DFT results

r2SCAN (our DFT code, on a learned potential's structure, mesh ang: 32) run on S-doped Cu Σ11(113) grain boundary with one loose-site substitution per 2-fold cell finished: segregation energy per defect = -0.24 eV, boundary energy = 0.18 J/m²
r2SCAN run on In-for-Si substitution at plane 3, site 1 (4-fold coordinated by Si) in a-Ti0.50Si0.50-on-Si contact sample 7 finished: volume added by the dopant = 7.93 Å³, energy left once the dopant is taken out = 0.00055 eV, volume change left once the dopant is taken out, in size = 0.13 Å³
r2SCAN run on arsenic replacing silicon at site 1 (surrounded by 3 Ge and 1 Si) in atomic layer 4 of sample 7 of an amorphous Ti0.50(Si,Ge)0.50 contact on Si0.5Ge0.5 finished: volume added by the dopant = 2.96 Å³, energy left once the dopant is taken out = 9e-05 eV, volume change left once the dopant is taken out, in size = 0.046 Å³
r2SCAN (VASP, on a learned potential's structure, cutoff ev: 450, mesh ang: 32, semicore: True) run on 2-fold supercell of the Σ5(310) molybdenum grain boundary with boron and carbon co-segregated to interstitial sites 1 and 2 respectively finished: segregation energy per defect = -2.62 eV, boundary energy = -0.81 J/m²
r2SCAN (VASP, unrelaxed, k points: 4) run on gallium dopant replacing germanium at site 4 of atomic plane 4 (coordinated by 2 Ge and 2 Si) at the interface between Si0.5Ge0.5 and amorphous Ti0.50(Si,Ge)0.50, sample 1 finished: segregation energy from the bulk = -0.37 eV, shift of the electron barrier = 0.796 eV
HSE06 run on elementary diffusion step of Pb across the O–Ge–O unit, with Si(IV) replaced by Ge, at the SiO2-on-Si(111) boundary (structural model B, around site 1, 124° and 143° Si–O–Si bridges) finished: formation energy relative to the atom in crystalline Si = 1.53 eV
HSE06 (CP2K, on relaxed structures, arrangements: 5, auxiliary basis: admm-tz2p, force limit: 0.025) run on Si migration along the Si²⁺–O–Si⁴⁺ path at the Si(001)/SiO2 interface (model A, across-type path 19, Si–O–Si angle 144°) finished: formation energy relative to the atom in crystalline Si = 4.37 eV
r2SCAN (our DFT code, on a learned potential's structure, mesh ang: 32) run on Ru (20-21) GB with S_i (site 1) + O_Ru (loose site) finished: segregation energy per defect = -1.59 eV, boundary energy = -1.10 J/m²
r2SCAN (our DFT code, free layers: 2, k points: 12, layers: 4) run on O2 on O-covered Ru(0001) (θ_O = 1/2 ML) finished: O2 dissociation barrier = 0.00 eV, O2 dissociative adsorption energy = -3.92 eV, work function before O2 arrives = 5.91 eV
HSE06 (VASP, unrelaxed, k points: 2) run on substitutional P on Si site 9 (6 Ti and 3 Si neighbors) in the film of the amorphous Ti0.50Si0.50/Si contact (sample 1) finished: segregation energy from the bulk = -0.97 eV, shift of the electron barrier = 0.012 eV
HSE06 run on interfacial O-Si⁴⁺-O hop of Ge in Si(110)/SiO2 (model D, site 20, θ(Si-O-Si) = 140°, 144°) finished: formation energy relative to the atom in crystalline Si = 4.63 eV
HSE06 (our DFT code, on a learned potential's structure, coarse mesh) run on Σ13(510) CSL boundary in Mo with solute C placed interstitially at site no. 1 finished: segregation energy per defect = -2.67 eV, boundary energy = 0.46 J/m²
r2SCAN (VASP, free layers: 2, k points: 12, layers: 6, spin orbit: False) run on O2 on Os(0001), with oxygen at 3/8 ML, away from the pair finished: O2 dissociation barrier = 0.00 eV, O2 dissociative adsorption energy = -4.02 eV, work function before O2 arrives = 5.52 eV
CCSD(T) (Psi4, basis: cc-pV(T+d)Z) run on the insertion of GeH(NH2) into FH2Si-Cl finished: reaction energy = -51.07 kJ/mol
LDA (VASP, on a learned potential's structure) run on Mo Σ7(123) GB with a tight-site vacancy in a 2-fold supercell finished: segregation energy per defect = -1.68 eV, boundary energy = 2.583 J/m²
r2SCAN run on a Σ9(114) grain boundary in W with C in hole 1 finished: segregation energy per defect = -2.97 eV, boundary energy = 0.38 J/m², excess volume = 0.417 Å
HSE06 with spin–orbit coupling run on As-for-Si substitution at plane 2, site 4 (4-fold coordinated by Si) in a-Pt0.50Si0.50-on-Si contact sample 2 finished: segregation energy from the bulk = -1.08 eV, shift of the electron barrier = -0.407 eV
CCSD(T) at the basis limit run on the insertion of Sb(NH2) into H3Si-SiH3 finished: insertion barrier = 4.31 kJ/mol, reaction energy = -180.54 kJ/mol, singlet-triplet gap of the attacker = -42.27 kJ/mol
LDA (VASP, on a learned potential's structure, mesh ang: 32) run on a Σ3(111) grain boundary in Rh with P in hole 1 finished: segregation energy per defect = -0.11 eV
r2SCAN run on Al-for-Si substitution at plane 2, site 1 (4-fold coordinated by Si) in a-Ti0.50Si0.50-on-Si contact sample 23 finished: volume added by the dopant = 0.847 Å³, energy left once the dopant is taken out = 0.00016 eV, volume change left once the dopant is taken out, in size = 0.016 Å³
r2SCAN (VASP, relaxed, force limit: 0.01, spin orbit: False) run on Se in a void of the film (site 3, with 2 Hf and 5 Si as neighbours) at a contact of amorphous Hf0.50Si0.50 on Si, sample 4 finished: segregation energy from the bulk = -0.37 eV, shift of the electron barrier = -0.036 eV, volume added by the dopant = 13.4 Å³
r2SCAN (VASP, on a learned potential's structure, cutoff ev: 450, mesh ang: 32, semicore: True) run on a (11-22) grain boundary in Ru with S in hole 1 and its roomy atom taken out and its tight atom taken out finished: segregation energy per defect = -1.66 eV
the mean of r2SCAN and BEEF-vdW run on O2 on Pd(111) with 3/8 ML of preadsorbed O away from the pair finished: O2 dissociation barrier = 0.66 eV, O2 dissociative adsorption energy = -0.33 eV, work function before O2 arrives = 6.20 eV
RPA (VASP, free layers: 3, layers: 6) run on +3%-strained rhenium (0001) surface with adsorbed O atoms finished: O adsorption energy at 1/4 ML = -3.93 eV